- Ti8Fe6IrPt [I4/mmm]: v2-sregTM density of states within about 0.4 eV of the Fermi level 0.759 states/eV per atom